{"formula": "wurtzite GaN with Zn on 12.5% of the cation sites and Ge on 12.5% of the cation sites", "case": "stress-free, one quasi-random Ga36Zn6Ge6N48 cell, uniform polarization reversal through the layered hexagonal structure", "xc": "r2SCAN+rVV10", "saddle-point volume per cation site [Å3]": 22.22, "c/a ratio at the saddle point": 1.422, "calculated E_gap (at the transition state) [eV]": 1.1}
{"formula": "charge-compensated Nd-doped HfO₂, space group Pbcn (No. 60), 6.25% cation-site doping, 1.56% of O sites vacant", "case": "+2% biaxial strain relative to the polar phase's (111) plane, lowest-energy orientation for this phase, one Hf₃₀Nd₂O₆₃ SQS cell", "xc": "r2SCAN+rVV10", "cell volume normalised by the number of cation sites [Å3]": 36.09, "average in-plane stress (positive = tensile, negative = compressive) [GPa]": 3.4}
{"formula": "Sr and Si co-doped wurtzite GaN (8.33% and 8.33% of cation sites, respectively)", "case": "0 GPa, one Ga₄₀Sr₄Si₄N₄₈ quasirandom supercell, spatially uniform +P to −P switching through P6_3/mmc", "xc": "r2SCAN+rVV10", "saddle-point volume per cation site [Å3]": 23.02, "c/a ratio at the saddle point": 1.371, "calculated E_gap (at the transition state) [eV]": 1.6}
{"formula": "iron-doped AlN, hexagonal BN-like polymorph with planarity enforced, 8.33% cation-site doping", "case": "zero pressure, one Al₄₄Fe₄N₄₈ SQS", "xc": "r2SCAN+rVV10", "cell volume normalised by the number of cation sites [Å3]": 19.62, "axial ratio": 1.259, "M_tot per cell (spin only, FM start) [μB]": 20}
{"formula": "HfO₂ (Pca2₁) doped with Ce at 12.5% of the cation sublattice", "case": "(001) film with ε_xx = ε_yy = 0% in the film plane, one Hf₂₈Ce₄O₆₄ SQS supercell, homogeneous reversal via space group Pbcm, O atoms traversing the cation planes", "xc": "r2SCAN+rVV10", "saddle-point volume per cation site [Å3]": 33.37, "calculated E_gap (at the transition state) [eV]": 2.2}
{"formula": "Pca2₁ HfO₂ with 6.25% Y on cation sites, compensated by vacancies on 1.56% of O sites", "case": "film orientation (001), +3% biaxial strain, single quasi-random Hf₃₀Y₂O₆₃ supercell, lowest unconstrained path located for switching 32 formula units", "xc": "r2SCAN+rVV10", "saddle-point volume per cation site [Å3]": 35.08, "calculated E_gap (at the transition state) [eV]": 3.9}
{"formula": "polar o-ZrO₂ co-doped on the cation sublattice with Ca (3.12%) and Nb (6.25%)", "case": "0 GPa, one Zr₂₉Nb₂CaO₆₄ quasirandom supercell, spatially uniform +P to −P switching, tetragonal pathway", "xc": "r2SCAN+rVV10", "saddle-point volume per cation site [Å3]": 34.02, "calculated E_gap (at the transition state) [eV]": 3.8}
{"formula": "layered hexagonal AlN co-doped with 2.08 cat% Li and 4.17 cat% Ti, held flat", "case": "zero pressure, one Al₄₅Ti₂LiN₄₈ SQS", "xc": "r2SCAN+rVV10", "cell volume normalised by the number of cation sites [Å3]": 19.53, "axial ratio": 1.256}